DFT results

crystal	system	theory	remark	electron affinity [eV]
YOBr	sheet	r2SCAN meta-GGA	-	2.11
CdPbO₂	2D sheet, biaxial in-plane strain ε = -1%	HSE03	doubtful	2.36
WTe₂	2D sheet, biaxial in-plane strain ε = -0.8%	PBE0@PBE	-	2.86
ScSbTe3	sheet	DFT (PBE)	doubtful	3.54
MoWTe₄	2D sheet, biaxial in-plane strain ε = +1.5%	HSE06@PBE	-	3.36
GeBi₂S₂Te₂	2D sheet	HSE06@PBE	doubtful: the step to a band edge, which was taken from another method's bands, may not hold here	4.99
InSbTe₃	2D sheet	DFT (PBEsol)	doubtful	4.59
ZrTiSn₂S₈	2D sheet, biaxial in-plane strain ε = +3%	r2SCAN meta-GGA	-	5.88
SnSb₂Te₄	2D sheet, biaxial in-plane strain ε = -0.8%	HSE06 hybrid DFT	-	4.16
MnBi₂Te₄	2D sheet, biaxial in-plane strain ε = +1.6%	r2SCAN meta-GGA	-	3.97
TiSeTe	2D sheet	DFT-LDA	-	5.46
Hf₂ZrS₂Se₄	2D sheet, in-plane uniaxial ε = +2.25%, ⊥ shortest lattice translation, other dimensions kept constant	HSE06@PBE	-	4.55